compound; method; remark; result
Bi(0001) on MgF2(101); r2SCAN+rVV10; this method failed a lab check: a work of adhesion's change between two substrates; "work of separation 0.220 J/m²; work of adhesion (at most twice the metal's surface energy) 0.219 J/m²; contact angle 107 degrees"
Ag(001) on SrHfO3(001); r2SCAN+rVV10; this method failed a lab check: a work of adhesion's change between two substrates; "work of separation 0.940 J/m²; work of adhesion (at most twice the metal's surface energy) 0.935 J/m²; contact angle 106 degrees"
body-centered tetragonal In(101)/fcc Ni(111) interface; r2SCAN+rVV10; -; "work of separation 2.68 J/m²; shortest distance across 2.49 Å; contact potential -0.990 eV"
h-YInO3(10-10)/tetragonal AuI(001) interface; r2SCAN+rVV10; -; "work of separation 0.340 J/m²; shortest distance across 3.04 Å; interface dipole -0.0889 eV"
tetragonal CoPt(001)/orthorhombic Ti6Ge5(010) interface, lattice match 2; r2SCAN+rVV10; -; "work of separation 4.07 J/m²; shortest distance across 2.37 Å; contact potential 0.519 eV"
hexagonal CuI(10-10)/monoclinic ZnWO4(111) interface; r2SCAN+rVV10; -; "work of separation 0.414 J/m²; shortest distance across 1.96 Å; interface dipole 0.0526 eV"
Fm-3m CaO(100) on F-43m GaAs(110); r2SCAN+rVV10; -; "work of separation 0.467 J/m²; shortest distance across 1.92 Å; interface dipole -1.80 eV"
double perovskite Ca3WO6(001)/trigonal MgBe2N2(10-11) interface; r2SCAN+rVV10; -; "work of separation 1.15 J/m²; shortest distance across 1.62 Å; interface dipole 0.181 eV"
Pnma NiSi(001) on P42/mnm TiO2(100); r2SCAN+rVV10; this method failed a lab check: work of separation; work of separation 1.26 J/m²
tetragonal SnF4(001)/cubic PbS(110) interface, lattice match 2; r2SCAN+rVV10; -; "work of separation 0.432 J/m²; shortest distance across 2.74 Å; interface dipole 2.40 eV"
2L-HfTe2; r2SCAN+rVV10; this method failed a lab check: work of separation; work of separation 0.309 J/m²
marcasite-type NiSb2(101)/WC-type MoP(10-10) interface, lattice match 2; r2SCAN+rVV10; -; "work of separation 1.40 J/m²; shortest distance across 2.35 Å; contact potential -0.685 eV"
F-43m InP(100) on I-4 Hg2GeSe4(001); r2SCAN+rVV10; -; "work of separation 1.09 J/m²; shortest distance across 2.41 Å; interface dipole 0.354 eV"
tetragonal Ta2B(101)/rhombohedral Bi2Se3(0001) interface; r2SCAN+rVV10; this method failed a lab check: work of separation; work of separation 2.36 J/m²
hexagonal Zn(0001)/cubic NbO(100) interface; r2SCAN+rVV10; -; "work of separation 2.55 J/m²; shortest distance across 2.67 Å; contact potential 1.24 eV"
R-3m Tl2O(0001) on C2/c Li3TaO4(001); r2SCAN+rVV10; -; "work of separation 0.370 J/m²; shortest distance across 3.09 Å; interface dipole -0.220 eV"
hexagonal VP(10-10)/cubic TaN(100) interface; r2SCAN+rVV10; -; "work of separation 2.39 J/m²; shortest distance across 2.48 Å; contact potential 1.78 eV"
cubic BaS(100)/tetragonal ZrO2(001) interface; r2SCAN+rVV10; -; "work of separation 0.630 J/m²; shortest distance across 2.59 Å; interface dipole -1.14 eV"
orthorhombic SrZrO3(001)/orthorhombic LaYO3(100) interface; r2SCAN+rVV10; -; "work of separation 2.71 J/m²; shortest distance across 2.09 Å; interface dipole 0.00538 eV"
tetragonal Sn(110)/tetragonal ZrSiS(001) interface; r2SCAN+rVV10; -; "work of separation 0.414 J/m²; shortest distance across 2.88 Å; contact potential -0.300 eV"
CuAu(101) on LaAlO3(10−10); r2SCAN+rVV10; this method failed a lab check: a work of adhesion's change between two substrates; "work of separation 0.810 J/m²; work of adhesion (at most twice the metal's surface energy) 0.812 J/m²; contact angle 115 degrees"
orthorhombic Ni3B(010)/bcc W(111) interface; r2SCAN+rVV10; -; "work of separation 5.74 J/m²; shortest distance across 2.33 Å; contact potential 0.114 eV"
orthorhombic GeAsSe(001)/eulytite-type Bi4Ge3O12(100) interface; r2SCAN+rVV10; -; "work of separation 0.285 J/m²; shortest distance across 1.75 Å; interface dipole -0.921 eV"
orthorhombic Au2O3(010)/monoclinic SrNb2O6(010) interface; r2SCAN+rVV10; -; "work of separation 1.73 J/m²; shortest distance across 1.97 Å; interface dipole 0.669 eV"
orthorhombic Ge2ON2(110)/cubic GaAs(110) interface; r2SCAN+rVV10; -; "work of separation 0.812 J/m²; shortest distance across 1.91 Å; interface dipole 0.174 eV"
orthorhombic SrBi2Ta2O9(110)/hexagonal Al5C3N(0001) interface; r2SCAN+rVV10; -; "work of separation 0.999 J/m²; shortest distance across 1.77 Å; interface dipole -0.0605 eV"
Ba(110) on TaN-ended Ta2N(10−11); r2SCAN+rVV10; -; "work of separation 1.71 J/m²; work of adhesion (at most twice the metal's surface energy) 0.798 J/m²; contact angle 0 degrees; spacing 2.01 Å"
Pnnm OsP2(010) on Cmcm Ta3N5(001), fit 2; r2SCAN+rVV10; -; "work of separation 1.61 J/m²; shortest distance across 1.70 Å; interface dipole 1.72 eV"
fcc Au(110)/hexagonal CdS(10-10) interface; r2SCAN+rVV10; this method failed a lab check: work of separation; work of separation 1.08 J/m²
I41/amd Sn(110) on P-3m1 Ni2In3(10-10); r2SCAN+rVV10; -; "work of separation 2.07 J/m²; shortest distance across 2.59 Å; contact potential 0.289 eV"
fcc Cu(111)/orthorhombic YBO3(100) interface; r2SCAN+rVV10; this method failed a lab check: work of separation; work of separation 1.18 J/m²
cubic SrPd2(111)/hexagonal C(0001) interface; r2SCAN+rVV10; -; "work of separation 0.945 J/m²; shortest distance across 2.29 Å; contact potential -1.47 eV"